{"compound": "WVZr", "space_group": "Imma, no. 74", "system": "ε_[001] = +2.4%, uniaxial", "method": "r2SCAN meta-GGA", "longest V–neighbour distance in the first coordination sphere [Å]": 2.665, "average transverse strain [%]": -0.893}
{"compound": "VO2", "space_group": "Cmcm", "system": "+2.25% biaxial strain in the (001) plane", "method": "r2SCAN meta-GGA", "longest V–neighbour distance in the first coordination sphere [Å]": 2.014}
{"compound": "V3CP", "space_group": "Cmcm", "system": "-1% biaxial strain in the (001) plane", "method": "r2SCAN meta-GGA", "longest V–neighbour distance in the first coordination sphere [Å]": 2.056, "perpendicular strain ε_⊥ along the (001) normal [%]": 0.778}
{"compound": "high-temperature V3O5", "space_group": "C2/c", "system": "at 7.5 GPa", "method": "r2SCAN meta-GGA", "longest V–neighbour distance in the first coordination sphere [Å]": 2.126, "(V − V_0)/V_0 [%]": -3.129}
{"compound": "TiVSi₄", "space_group": "F222, no. 22", "system": "+3% (001) biaxial strain", "method": "r2SCAN meta-GGA", "longest V–neighbour distance in the first coordination sphere [Å]": 2.814, "perpendicular strain ε_⊥ along the (001) normal [%]": -0.991}
{"compound": "triclinic V₂Mg₂O₇", "system": "ε_[010] = +1%, uniaxial", "method": "HSE06 hybrid DFT", "longest V–neighbour distance in the first coordination sphere [Å]": 1.800, "average transverse strain [%]": -0.291}
{"compound": "V6WFe", "space_group": "Amm2", "system": "+0.5% biaxial strain in the (001) plane", "method": "r2SCAN meta-GGA", "longest V–neighbour distance in the first coordination sphere [Å]": 3.046, "perpendicular strain ε_⊥ along the (001) normal [%]": -0.597}
{"compound": "VMo₃S₂Se₆", "space_group": "Pm, no. 6", "system": "+1.2% (001) biaxial strain", "method": "r2SCAN+D3(BJ)", "longest V–neighbour distance in the first coordination sphere [Å]": 2.492, "perpendicular strain ε_⊥ along the (001) normal [%]": -0.605}
{"compound": "V2NiRu7Si6", "space_group": "Fmm2", "system": "-1.5% biaxial strain in the (001) plane", "method": "r2SCAN meta-GGA", "longest V–neighbour distance in the first coordination sphere [Å]": 3.052, "perpendicular strain ε_⊥ along the (001) normal [%]": 1.470}
{"compound": "VTe", "space_group": "Cmcm, no. 63", "system": "+2% (001) biaxial strain", "method": "GGA-PBEsol", "longest V–neighbour distance in the first coordination sphere [Å]": 2.793, "perpendicular strain ε_⊥ along the (001) normal [%]": -3.191}
{"compound": "NiVNb₂", "space_group": "Ama2, no. 40", "system": "ε_[010] = +0.8%, uniaxial", "method": "r2SCAN meta-GGA", "longest V–neighbour distance in the first coordination sphere [Å]": 3.060, "average transverse strain [%]": -0.256}
{"compound": "VBaAs₂O₈", "space_group": "C2/m, no. 12", "system": "-0.5% (001) biaxial strain", "method": "r2SCAN meta-GGA", "longest V–neighbour distance in the first coordination sphere [Å]": 1.947, "perpendicular strain ε_⊥ along the (001) normal [%]": 0.291}
{"compound": "VS", "space_group": "Pnma", "method": "r2SCAN meta-GGA", "longest V–neighbour distance in the first coordination sphere [Å]": 2.521}
{"compound": "VHf2TaSi4", "space_group": "Pmmm", "system": "at 6 GPa", "method": "r2SCAN meta-GGA", "longest V–neighbour distance in the first coordination sphere [Å]": 2.508, "(V − V_0)/V_0 [%]": -3.776}
{"compound": "VZrS₃Se", "space_group": "Pm, no. 6", "system": "ε_[010] = +1.5%, uniaxial", "method": "rVV10", "longest V–neighbour distance in the first coordination sphere [Å]": 2.526, "average transverse strain [%]": -0.388}
{"compound": "alpha-V₂Zn₂O₇", "system": "under 4.5 GPa", "method": "r2SCAN meta-GGA", "longest V–neighbour distance in the first coordination sphere [Å]": 1.750, "(V − V_0)/V_0 [%]": -11.69}